Compound & Space group & System & Theory & Remark & Result \\
\hline
rhombohedral InGeTe₃ & R3̄, #148 & ultrathin sheet, 1L & LDA & doubtful: it includes the strain energy of another functional's geometry & formation enthalpy -0.09 eV per atom \\
tetragonal IrPd₂Zn₅ & I4/mmm, #139 & - & PBEsol & - & average DOS within approximately ±0.4 eV of the Fermi level 0.292 states/eV per atom \\
LaSbP2 & Cm & (010) surface, 4.0 Å film & HLE17 & - & VBM depth below vacuum 6.44 eV \\
orthorhombic Fe₄Ni₅(010) surface & Immm, #71 & 13.2 Å thick film & PBEsol & doubtful: a label or description may not fit the structure that was computed & slab thickness d between the centres of the outermost atoms 12.00 Å \\
rhombohedral Zr₂Ti₅N₇ & R3̄m, #166 & - & MS1 & - & average DOS within approximately ±0.4 eV of the Fermi level 0.386 states/eV per atom \\
tetragonal CsMgBi & P4/nmm, #129 & - & PET-MAD-S 1.6 (machine-learned potential) & without LO-TO splitting & highest phonon wavenumber at q = 0 (without LO–TO splitting) 265 cm^-1 \\
Zr4NbZn5 & P4/mmm & (110) surface, 9.5 Å film & PET-MAD-S 1.6 (machine-learned potential) & - & surface energy σ 1.84 J/m^2 \\
trigonal SbTeCl & P3m1, #156 & neutral V_Cl, 27 atoms per supercell, pure elements as reference & TM & doubtful: it includes the strain energy of another functional's geometry & formation energy 2.05 eV \\
tetragonal Cs₂KMoBrCl₅ & I4mm, #107 & - & PBEsol & - & formation enthalpy -1.60 eV per atom \\
triclinic ZrTiTe₃ & P1̄, #2 & Br_Te (4-fold site), 1/18 substitution & MS1 & - & average DOS within approximately ±0.4 eV of the Fermi level 0.678 states/eV per atom \\
cubic Nb₂MoCo(110) surface & Fm3̄m, #225 & 8.8 Å thick film & HISS & doubtful & work function Φ 4.47 eV \\
monoclinic Sr₄Mg₄GaSiSn₂ & Pm, #6 & - & r2SCAN+rVV10 & doubtful & mixing energy relative to Sr₂Mg₂SiSn and Sr₂Mg₂GaSn in the P21/m structure -1.845 meV atom⁻¹ \\
BaLa2RuO6 & R-3 & Hf substituting for La, 1 in 8 & HSE06 & doubtful: it includes the strain energy of another functional's geometry & ΔE_sub 0.26 eV \\
rhombohedral Sn₂TaSe₆ & R3̄, #148 & - & SCAN+rVV10 & - & formation enthalpy -0.47 eV per atom \\
CaOBr & C2/m & - & rVV10 & - & theoretical Eg 2.41 eV \\
trigonal InGa₃PAs₃ & P3m1, #156 & Te_P, 1/4 substitution & PBEsol+D3 & - & theoretical gap between the highest occupied and lowest unoccupied levels 0.000 eV \\